At the DFT-r2SCAN level, interstitial Cl in non-crystalline Ga2O3 (at a site where it rests at charge -1 as a chloride ion, with Cl bonded to Ga at 2.30 Å, Fermi level at the conduction band minimum, against ½Cl2) (remark: a learned potential made the glass; not checked against measurements; one site in one model) shows a formation energy in charge state -1 of -1.06 eV. At the DFT-HSE06 level, N on O's site in amorphous Ga-Zn oxide (Ga:Zn = 1:5) (at an O site originally bonded to Zn at 1.90 Å, Zn at 1.95 Å, Zn at 1.99 Å, Zn at 2.06 Å) (remark: a learned potential made the glass; not checked against measurements, and a related check on crystals missed; the RPA puts such levels lower in energy; one site in one model) shows an E_CBM - E(+/-) of 1.25 eV. At the PBE0-D3(BJ) level, the gas-phase reaction Si(allyl)F3 → SiF3 + allyl (remark: not checked against measurements) shows a BDE_298 of 333.2 kJ/mol and an entropy of reaction at 298 K and 1 bar of 165 J/(mol K). At the r2SCAN+rVV10 level, initially bare Ge(100), with buckled dimers (p(2×2)), after adsorbing 4.7 H per nm² (1.28 nm² cell) (remark: from a provisional projection) shows a H-Ge ICOHP (avg.), added H attached to 1 Ge of -6.05 eV and a mean hydrogen–germanium bond order (ICOBI) for added hydrogen bound to 1 Ge of 0.93. At the PBEsol ΔSCF on r2SCAN geometries level, a N–N defect pair (N_i–N_i) in monoclinic HfO2 (charge +2, on the O site with 3 Hf at 2.04 to 2.14 Å, atom: N with 1 N at 1.22 Å, 1 O at 1.36 Å and 3 Hf at 2.30 to 2.95 Å, part of the defect) (remark: such values missed their lab check) shows a N 1s binding energy minus that of nitrogen substituting for oxygen in charge state -1 of 7.18 eV. At the r2SCAN+rVV10 level, Ti- and O-deficient BaTiO3 perovskite (1 V_Ti and 2 V_O in 8 formula units) (stress-free monoclinic Cm phase, most stable ordering found, pseudocubic frame with a ≤ b ≤ c) (remark: not checked against measurements; the cell is polar, so this may be a frozen ferroelectric's response; includes local shifts around the defects) shows a polarization estimated from nominal ionic charges of 14.1 μC/cm². According to HSE06 on r2SCAN geometries, an In atom (with a share of the trapped electrons; neighbours O at 2.17, 2.30 and 2.51 Å; nearest metal Zn at 3.14 Å; 3.22 Å from the defect) at an O vacancy holding one H (charge -1; as H on metal; the missing O was bonded to 2 In, 1 Ga and 1 Zn; nearest metals Zn at 2.1 Å, Ga at 2.2 Å, In at 2.6 Å, Ga at 3.2 Å and In at 3.2 Å) in a-InGaZnO4 at a low density of 4.75 g/cm³ (remark: such values missed their lab check, which had only other elements; a learned potential made the glass; it may ionize in a larger cell; metals trap two of the electrons, and in HSE06 such forms are almost never as stable as charge +1; includes a lasting rearrangement of the glass) has a nuclear quadrupole interaction constant C_Q(¹¹⁵In) of -278 MHz and an asymmetry parameter η of the electric field gradient tensor of 0.63. According to DFT-r2SCAN, a monolayer of GeSe isostructural with SnS (non-polar counterpart constrained to the polar unit cell, with -2% strain applied biaxially) (remark: not checked against measurements; the gap closes away from the polar form, so it's sensitive to the k-mesh) has an E − E_polar of 625.62 meV per 4-atom cell. At the r2SCAN+rVV10 level, a shorted capacitor of wurtzite Ga0.67Sc0.33N (0001) between Nb-ended NbN(111) electrodes (8 cation planes thick, ordered alloy with zigzag chains of the rarer cation, rock-salt NbN strained to fit the film, abrupt single-domain model, planes counted from the interface that the polarization points away from) (remark: not checked against measurements; the electrode is strained by up to 6.2%) shows a plane-resolved DOS at E = EF in cation plane no. 7 of 0.027 per eV per cation and a plane-resolved DOS at E = EF in cation plane no. 8 of 0.080 per eV per cation. At the rev-vdW-DF2 level, CH2CHC adsorbed on Si-terminated ZrSi2(021) (axes c < a < b) shows a shortest interfacial C–Si bond, adsorbate C to surface Si of 1.87 Å, a shortest interfacial C–Zr bond, adsorbate C to surface Zr of 2.34 Å, a d_max(C-C) within the adsorbate of 1.50 Å and a C–H bond distance in the adsorbate of 1.10 Å. According to optB88-vdW//r2SCAN+rVV10, the reaction SiCl4 → SiCl3* + Cl* on bare (100)-oriented Si0.5Ge0.5 surface reconstructed into a p(2×2) pattern of tilted dimers (1.22 nm² supercell) (remark: r2SCAN+rVV10 missed its lab check on barriers; a lower path may exist; one random arrangement of the alloy; the saddle covers only part of the step) has an activation barrier relative to the adsorbed state of 0.43 eV and a saddle-point energy relative to the isolated reactants of -0.13 eV. According to rev-vdW-DF2, decomposition of surface-bound Ta(CH3NCH2) to Ta* and CH3NCH2* on Al-terminated Al3Ta (110) (remark: this method missed its lab check) has an activation barrier relative to the adsorbed reactant of 1.60 eV. At the rev-vdW-DF2 level, interstitial O in the subsurface of Si-terminated C54-TiSi2(111) (axes a < b < c, 1.5 O atoms/nm², most stable site up to 2.15 Å deep) (remark: the clean surface is partly reconstructed) shows a largest host-lattice atomic displacement u_max of 0.47 Å and a lattice distortion energy of the host of 0.80 eV. At the rev-vdW-DF2//r2SCAN+rVV10 level, the reaction O-H* + SiMe3(NMe2) → O-SiMe3* + HNMe2 (SiMe3(NMe2) = (dimethylamino)trimethylsilane) on amorphous Si2N2O with 1.7 NH2, 3.4 OH and 3.4 NH per nm² (1.18 nm² cell) (remark: r2SCAN+rVV10 missed its lab check on barriers; its edge-sharing tetrahedra may be unusually reactive; one patch of a glass that a learned potential made; the slab has a lower form) shows an activation barrier relative to the adsorbed state of 0.45 eV and a saddle-point energy relative to the isolated reactants of -0.27 eV. At the HISS level, V_Si near the fully strained Si0.5Ge0.5/Si(001) heterointerface (0.7 Å inside Si, measured from interface 1, 1 Ge + 3 Si bonded) (remark: one site in one model; a nearby site is lower; a lower state of another sort isn't counted; the same calculation in HSE06 missed its lab check) shows an effective correlation energy U for defect charge q = +1 of 0.28 eV. At the r2SCAN+rVV10 level, Mo(CO)6 on the bare molybdenum (110) surface (intact molecule, surface coverage 0.89 nm^-2) (remark: partly dissociated, with a bond stretched by over 18%) shows a min d(Mo–Mo) (adsorbate–substrate) of 2.69 Å, a closest bonding distance of adsorbate C to surface Mo of 2.02 Å, a closest bonding distance of adsorbate O to surface Mo of 2.12 Å, a largest Mo-C bond length change upon adsorption of 0.456 Å and a largest C-O bond length change upon adsorption of 0.216 Å. According to DFT (LDA), BeO (Fm-3m) (remark: this method missed its lab check; the rock-salt cell is probably only metastable; the soft mode is very sensitive to the pseudopotentials) has a total (electronic + ionic) dielectric constant (at 0 K) of 232.0. At the B3LYP-D4/C-PCM with 12 explicit outer waters level, [Fe(C2O4)(H2O)4] in water (octahedral, quintet, ligand bound by 2 carboxyl O; ligand, in any protonation state: oxalate) shows a Fe–O(ligand carboxyl) bond distance (mean) of 2.137 Å, an average Fe–OH₂ bond length of 2.173 Å, a number of hydrogen bonds accepted from the solute by outer-shell water molecules of 8 and a total number of HBs accepted from the outer solvating waters of 6. At the HSE06 band edges on the r2SCAN+rVV10 line-up level, a short-circuited Ru(0001)/Hf0.5Zr0.5O2(111)/Ru(0001) capacitor with a polar Pca2_1 film (6 cation planes thick, ordered alloy, at -2% biaxial strain, hcp Ru strained to fit the film, abrupt single-domain model, polarization counted from cubic fluorite) (remark: this method missed its lab check) shows a Schottky barrier for electrons ΦBn (P away from the contact) of 2.21 eV, an n-type SBH (polarization into the interface) of 2.45 eV, a p-type Schottky barrier with polarisation pointing away from the interface of 3.57 eV and a hole barrier height for polarization directed toward the interface of 3.34 eV. At the HSE06 on r2SCAN+rVV10 geometries level, t-phase ZrO2 (P42/nmc) with 6.25% Ga (cation-site basis) and 1.56% compensating O vacancies (O-site basis) (epitaxially strained to the (001) plane of the polar phase at -1% biaxial strain, in its own lowest-energy orientation, single Zr30Ga2O63 SQS) (remark: not checked against measurements) shows a calculated band gap (counting any defect levels) of 5.51 eV. At the harmonic transition-state theory on RPBE//rev-vdW-DF2 level, dissociation of adsorbed SiHI3 into SiI3* and H* on Si-terminated TaSi2(10-12) shows a log₁₀(k_−1/s⁻¹), reverse step, per site with θ = 1 for each reacting adsorbate, T = 300 °C of 2.2 and a log10 of the reaction probability per gas-surface collision at 300 °C of -10.5. At the r2SCAN ΔSCF on r2SCAN+rVV10 geometries level, an N atom (in C8H19MoN2O; bonded to C and Mo; accepting an H bond from O) of the adsorbed product of the step O-Mo(NtBu)2(NMe2)* + H2O → O-Mo(NtBu)2(OH)* + HNMe2 (earlier: Mo(NtBu)2(NMe2)2 binds at O-H and loses NMe2 as HNMe2) on hydroxylated α-cristobalite SiO2(101) (single silanols, 4.9 OH/nm²) (areal coverage of 0.61 per square nanometer) (remark: its lab check passed, but had no case like this; the product may have lower forms) shows a N 1s BE (vs. E_vac of the adsorbate-free surface, one-point calibration to experiment) of 402.93 eV. According to rev-vdW-DF2, Nb(cyclo[CCHCHCHCH]) adsorbed on Si-terminated NbSi2(10-12) (remark: this method missed its lab check) has a reaction energy of formation from solid niobium, gaseous CH4 and gaseous H2 of 3.88 eV. According to HSE06 (partly with r2SCAN force constants) + T-matrix and Boltzmann transport, Se at the C position (Se_C) in beta-SiC (charge state +2, free-carrier scattering neglected) (remark: the same calculation in r2SCAN missed its lab check on dopants that give free carriers; the defect's scattering is probably a little low; may not be converged in the phonon mesh) has a phononic thermal conductivity at 300 K with 1 × 10¹⁷ defects per cubic centimeter of 538 W m⁻¹ K⁻¹, a phonon thermal conductivity at 300 K and a defect density of 1 × 10¹⁸ cm⁻³ of 512 W m⁻¹ K⁻¹, a lattice thermal conductivity κl (300 K, 1e19 defects/cm³) of 406 W m⁻¹ K⁻¹ and a κph (T = 300 K, N_def = 1 × 10²⁰ cm⁻³) of 219 W m⁻¹ K⁻¹.